First-principles data

Sc substituting for one Co atom at a depth of 0.7 Å in Si-terminated CoSi2(111), Sc moves off-site on relaxation
functional: rev-vdW-DF2
remark: metastable, as a structure with a displaced host atom lies lower
Sc height above the topmost atoms of the clean surface: 0.15 angstrom
off-center displacement of Sc: 0.84 angstrom
Sc–Si nearest-neighbour distance: 2.65 angstrom
q_Bader(Sc): 1.36 e
largest shift in a host atom's position: 0.64 angstrom

substitutional Sc at the Mo site 1.1 Å below the Si-terminated (112) surface of tetragonal MoSi2
functional: rev-vdW-DF2
Sc height above the topmost atoms of the clean surface: -0.69 angstrom
off-center displacement of Sc: 0.46 angstrom
Sc–Si nearest-neighbour distance: 2.64 angstrom
q_Bader(Sc): 1.30 e
largest shift in a host atom's position: 0.48 angstrom

substitutional Sc on one Si site 3.1 Å below the Si-terminated C54-TiSi2(111) surface, lattice parameters a < b < c
functional: rev-vdW-DF2
remark: the clean surface is partly reconstructed
Sc height above the topmost atoms of the clean surface: -3.07 angstrom
off-center displacement of Sc: 0.06 angstrom
Sc–Si nearest-neighbour distance: 2.68 angstrom
Sc–Ti nearest-neighbour distance: 2.73 angstrom
q_Bader(Sc): 1.19 e
largest shift in a host atom's position: 0.29 angstrom